We ran vdW-DF-cx on cubic Si4GeC3 (P-43m, cubic) (remark: doubtful: it includes the strain energy of another functional's geometry) and found that its ΔEf is 0.18 eV atom⁻¹.
When rhombohedral Cu6Pt (R-3m, rhombohedral) (-2% (0001) biaxial strain) is calculated with PET-OMat-S (machine-learned potential), the mean atomic volume is 12.3 Å^3/atom.
We ran PET-OMat-S (machine-learned potential) on trigonal ZnCoO2 (P3m1, trigonal) and found that its mean atomic volume is 12.4 Å^3/atom.
We ran r²SCAN+rVV10 on SnSi2CGe2 (P3m1) and found that its near-Fermi-level density of states (DOS, window half-width ≈ 0.2 eV) is 0.234 states/eV per atom.
When NbPtSe4 (P2/m) is calculated with GFN1-xTB (tight binding) (remark: without LO-TO splitting), the highest-frequency Γ mode without LO–TO splitting is 208 cm^-1.
When rhombohedral HfZnO3 (R3c, rhombohedral) is calculated with SevenNet-l3i5 (machine-learned potential), the mean atomic volume is 11.9 Å^3/atom.
We ran GFN1-xTB (tight binding) on orthorhombic Si2CGe (Pmn2_1, orthorhombic) and found that its mean atomic volume is 16.2 Å^3/atom.
We ran r2SCAN meta-GGA on KMnP3O9 (P-6c2) and found that its net magnetic moment μ is 0.00 μB/atom.
When monoclinic CuNiCo (C2, monoclinic) (-4.5% (010) biaxial strain) is calculated with AM05, the mean atomic volume is 10.1 Å^3/atom.
When Cr3NiBi4 (P-3m1) is calculated with SevenNet-l3i5 (machine-learned potential), the mean atomic volume is 23.0 Å^3/atom.
When tetragonal VLaNaO4 (I4mm, tetragonal) (in the ferromagnetic phase) is calculated with revPBE (remark: doubtful), the near-Fermi-level density of states (DOS, window half-width ≈ 0.4 eV) is 0.384 states/eV per atom and the spin polarization around the Fermi energy is 81.22 %.
We ran MACE-MPA-0+D3(BJ) (machine-learned potential) on triclinic AsNbO4 (P-1, triclinic) and found that its bulk elastic modulus is 50 GPa.
We ran HSE06@PBE on BaSrZr2O6 (Amm2) and found that its theoretical lowest direct bandgap is 5.411 eV.
We ran DFT (PBEsol) on monoclinic WGeSi (C2/m, monoclinic) (+1.2% (010) biaxial strain) and found that its near-Fermi-level density of states (DOS, window half-width ≈ 0.4 eV) is 0.215 states/eV per atom, its elastic strain energy is 5.733 meV/atom and its mean in-plane stress σ∥ (positive = tensile) is 5.247 GPa.
We ran DFT (PBE) on orthorhombic Ti2SiGe (Pmmm, orthorhombic) (+1% (001) biaxial strain) and found that its mean atomic volume is 15.6 Å^3/atom.
When tetragonal GaSc4YN6 (P4mm, tetragonal) is calculated with DFT (PBEsol), the ΔEf is -1.66 eV atom⁻¹.